- CrIrAl2 (space group Fm-3m), (110) surface, 6.4 Å film: BEEF-vdW E_vac − EF 5.0 eV
- MnIr2Al4(0001) slab (space group #166), slab thickness = 20.1 Å: HSE06 hybrid DFT E_vac − EF 3.9 eV
- Au2Ga2Sb(0001) slab (space group #194), slab thickness = 12.8 Å: GGA-PBEsol E_vac − EF 4.3 eV
- TaNbSi, (110) film, about 9 Å thick ({112} on the underlying tetragonal axes), with Hf for the outermost Ta: r2SCAN meta-GGA E_vac − EF 3.5 eV
- Pt2Cu5(001) slab (space group #15), slab thickness = 13.6 Å: r2SCAN meta-GGA E_vac − EF 4.7 eV
- MnPtCu2(100) slab (space group #139), slab thickness = 5.5 Å: GGA-PBEsol E_vac − EF 4.7 eV
- CaPdCuZn(11-20) slab (space group #160), slab thickness = 4.3 Å: r2SCAN meta-GGA E_vac − EF 4.0 eV
- RuNi2Al3(101) slab (space group #123), slab thickness = 11.2 Å: DFT-LDA E_vac − EF 4.7 eV
- TaH2, film, in (111) orientation,, ~10 Å thick, outermost H replaced by O: HSE12 E_vac − EF 5.0 eV
- Sc2Ru3Al(010) slab (space group #65), slab thickness = 13.1 Å: r2SCAN meta-GGA E_vac − EF 4.2 eV
- BaCuGa2(001) slab (space group #63), slab thickness = 10.6 Å: r2SCAN meta-GGA E_vac − EF 2.9 eV
- SrTl3, film, in (111) orientation,, ~8 Å thick, outermost Sr replaced by Ba: HSE06 hybrid DFT E_vac − EF 2.8 eV
- ordered PtS0.5Se0.75Te0.75, point defect Br_Te (site 1 of 3) in a sheet, 1 out of 6: r2SCAN+D3(BJ)-ATM (remark: doubtful) E_vac − EF 4.2 eV
- NbNiTe5 (space group Cmcm), sheet, 1 layer: HSE06+D3(BJ) (remark: doubtful) E_vac − EF 4.9 eV
- CaMgYZn(110) slab (space group #216), slab thickness = 5.2 Å: r2SCAN+SOC E_vac − EF 3.2 eV
- BaPdNiZn(11-20) slab (space group #160), slab thickness = 6.5 Å: r2SCAN meta-GGA E_vac − EF 3.1 eV
- Ti5MoZn4(110) slab (space group #123), slab thickness = 8.9 Å: HSE06 hybrid DFT E_vac − EF 4.4 eV
- BaSr2Ca3(110) slab (space group #123), slab thickness = 13.0 Å: r2SCAN+SOC (remark: doubtful: the cells may differ in a second way, such as a distortion that only some of them made, so their differences needn't come from the stated change) E_vac − EF 2.6 eV
- MgLaPd(10-10) slab (space group #189), slab thickness = 19.8 Å: rev-vdW-DF2 E_vac − EF 2.9 eV
- Ag2CuSbSe4(100) slab (space group #121), slab thickness = 8.6 Å: GGA-PBEsol E_vac − EF 4.9 eV
- Rh3Sn4, film, in (100) orientation,, ~12 Å thick, outermost Rh replaced by Cu: rVV10 E_vac − EF 4.5 eV
- Rh4PdAl5(110) slab (space group #123), slab thickness = 4.2 Å: SG4 E_vac − EF 4.8 eV
- Zr2AlSi2, film, in (100) orientation,, thickness: approx. 8 Å, indexing: ordered cell: r2SCAN meta-GGA E_vac − EF 4.2 eV
- CuSn2As3(010) slab (space group #9), slab thickness = 6.2 Å: HSE06 hybrid DFT E_vac − EF 4.9 eV